PBE run on ordered Ta0.75Nb0.25As1.5P0.5 [Cm, no. 8] finished: energy of mixing ΔE_mix (reference states: Nb2As3P and Ta2As3P, both in space group C2/m) = 2.940 meV/atom